Calculated properties

Task: estimate the r2SCAN+D3(BJ)-ATM result for Ga substituting for Si (site 1 of 2) in TaSiC2 in P3m1 (1 in 8).
Answer: density of states N(E) averaged over approximately E_F ± 0.4 eV 0.178 states/eV per atom

Task: estimate the PBEsol result for the (11-20) surface of SrInAl2Sb in P3m1 (4.5 Å film).
Answer: calculated lowest direct band-gap energy E_dir 0.728 eV